formula & symmetry & system & theory & result \\
\hline
Ti₄CrCN₄ & R3̄m & neutral Ti(Cr) defect, 40-site supercell & PBEsol+DMFT & largest lasting moment of a d shell in the paramagnet 1.734 μB; largest instantaneous moment of a d shell 2.348 μB \\
NiAl2 & I4/mmm & Si substituting for Al (10-fold site), 1 in 20 & PBEsol+DMFT & largest lasting moment of a d shell in the paramagnet 0.035 μB; largest instantaneous moment of a d shell 0.938 μB \\
BaMnRhP₂ & I4̄m2 & (100) slab, film thickness 5.9 Å & PBEsol+DMFT & largest lasting moment of a d shell in the paramagnet 3.019 μB; largest instantaneous moment of a d shell 3.261 μB \\
V₂In & I4/mmm & - & PBEsol+DMFT & largest lasting moment of a d shell in the paramagnet 0.292 μB; largest instantaneous moment of a d shell 1.940 μB; mass enhancement of the quasiparticles 1.382 \\
Ti3AlC & Pm-3m & - & PBEsol+DMFT & largest lasting moment of a d shell in the paramagnet 0.122 μB; largest instantaneous moment of a d shell 1.601 μB; mass enhancement of the quasiparticles 1.182 \\
Ni₇Ag₂ & P3̄1m & neutral V(Ni) defect (next to 6 Ag and 6 Ni), 27-site supercell & PBEsol+DMFT & largest lasting moment of a d shell in the paramagnet 0.415 μB; largest instantaneous moment of a d shell 1.035 μB \\
Nb₂ZnAl₃ & P6₃/mmc & - & PBEsol+DMFT & largest lasting moment of a d shell in the paramagnet 0.106 μB; largest instantaneous moment of a d shell 1.744 μB; mass enhancement of the quasiparticles 1.095 \\
A15 Mo₃Si & Pm3̄n & - & PBEsol+DMFT & largest lasting moment of a d shell in the paramagnet 0.000 μB; largest instantaneous moment of a d shell 1.739 μB \\
TiCrAl6 & P4/mmm & neutral Cr vacancy, 32-atom cell & PBEsol+DMFT & largest lasting moment of a d shell in the paramagnet 2.070 μB; largest instantaneous moment of a d shell 2.689 μB \\
Ni8P & I4/mmm & (100) surface, 10.9 Å film & PBEsol+DMFT & largest lasting moment of a d shell in the paramagnet 0.635 μB; largest instantaneous moment of a d shell 1.040 μB; mass enhancement of the quasiparticles 2.045 \\
VIrCoGa & F4̄3m & Pt(Co) defect, 1 of 8 replaced & PBEsol+DMFT & largest lasting moment of a d shell in the paramagnet 1.389 μB; largest instantaneous moment of a d shell 1.910 μB \\
Ta₂NbVN₄ & P6̄m2 & Fe(V) defect, 1 of 4 replaced & PBEsol+DMFT & largest lasting moment of a d shell in the paramagnet 3.824 μB; largest instantaneous moment of a d shell 3.962 μB \\
Ru₃PtAl₄ & R3̄m & neutral Al(Ru) defect (8-fold site), 32-site supercell & PBEsol+DMFT & largest lasting moment of a d shell in the paramagnet 0.050 μB; largest instantaneous moment of a d shell 1.361 μB \\
MnPdTe2 & R3m & - & PBEsol+DMFT & largest lasting moment of a d shell in the paramagnet 3.755 μB; largest instantaneous moment of a d shell 3.882 μB \\
Fe₂Al₃Si & Fd3̄m & Au(Fe) defect, 1 of 8 replaced & PBEsol+DMFT & largest lasting moment of a d shell in the paramagnet 0.331 μB; largest instantaneous moment of a d shell 1.676 μB \\
Heusler MnCo₂Sn & - & Mg(Co) defect, 1 of 16 replaced & PBEsol+DMFT & largest lasting moment of a d shell in the paramagnet 3.569 μB; largest instantaneous moment of a d shell 3.715 μB \\
CrPt₅P & P4/mmm & Co(Cr) defect, 1 of 4 replaced & PBEsol+DMFT & largest lasting moment of a d shell in the paramagnet 3.717 μB; largest instantaneous moment of a d shell 3.917 μB \\
CsCrTe2 & R3m & - & PBEsol+DMFT & largest lasting moment of a d shell in the paramagnet 3.540 μB; largest instantaneous moment of a d shell 3.724 μB \\
L21 ScPd₂Ga & - & Pb(Ga) defect, with 25% lead & PBEsol+DMFT & largest lasting moment of a d shell in the paramagnet 0.000 μB; largest instantaneous moment of a d shell 0.734 μB \\
CrIr3 & Pm-3m & (111) surface, 4.4 Å film & PBEsol+DMFT & largest lasting moment of a d shell in the paramagnet 0.987 μB; largest instantaneous moment of a d shell 2.346 μB; mass enhancement of the quasiparticles 1.305 \\
Co₂NiAl₅ & R3̄m & Hg(Al) defect (site 3 of 3), with 20% mercury & PBEsol+DMFT & largest lasting moment of a d shell in the paramagnet 0.797 μB; largest instantaneous moment of a d shell 1.573 μB \\
Nb2Mn3Ir & P63/mmc & neutral Mn-on-Nb antisite, 36-atom cell & PBEsol+DMFT & largest lasting moment of a d shell in the paramagnet 3.115 μB; largest instantaneous moment of a d shell 3.408 μB \\
CrIrCo2 & Cmcm & (010) surface, 8.8 Å film & PBEsol+DMFT & largest lasting moment of a d shell in the paramagnet 2.250 μB; largest instantaneous moment of a d shell 2.969 μB \\
ZrCu6Ga6 & Immm & Mn substituting for Cu (site 1 of 2), 16.7% Mn & PBEsol+DMFT & largest lasting moment of a d shell in the paramagnet 2.941 μB; largest instantaneous moment of a d shell 3.225 μB \\
TiMnPtAl & F4̄3m & (110) slab, film thickness 8.5 Å & PBEsol+DMFT & largest lasting moment of a d shell in the paramagnet 3.657 μB; largest instantaneous moment of a d shell 3.761 μB \\
PrMnSi & P4/nmm & - & PBEsol+DMFT & largest lasting moment of a d shell in the paramagnet 1.804 μB; largest instantaneous moment of a d shell 2.559 μB; mass enhancement of the quasiparticles 3.186 \\
V₄N₃ & Fmmm & - & PBEsol+DMFT & largest lasting moment of a d shell in the paramagnet 0.319 μB; largest instantaneous moment of a d shell 1.803 μB; mass enhancement of the quasiparticles 1.411 \\
1T-VS₂ & P3̄m1 & Ta(V) defect, 1 of 9 replaced & PBEsol+DMFT & largest lasting moment of a d shell in the paramagnet 0.584 μB; largest instantaneous moment of a d shell 1.867 μB \\
LuCrO₄ & I4₁/amd & - & PBEsol+DMFT & largest lasting moment of a d shell in the paramagnet 0.930 μB; largest instantaneous moment of a d shell 1.802 μB \\
MnAgIn₂Se₄ & I4̄2m & neutral Ag(In) defect, 32-site supercell & PBEsol+DMFT & largest lasting moment of a d shell in the paramagnet 4.484 μB; largest instantaneous moment of a d shell 4.528 μB \\
SrFeB & P4/nmm & Na substituting for Sr, 1 in 8 & PBEsol+DMFT & largest lasting moment of a d shell in the paramagnet 0.566 μB; largest instantaneous moment of a d shell 1.744 μB \\
Ti3VFe4 & P4/mmm & Co substituting for Fe (8-fold site), 1 in 16 & PBEsol+DMFT & largest lasting moment of a d shell in the paramagnet 0.562 μB; largest instantaneous moment of a d shell 1.904 μB \\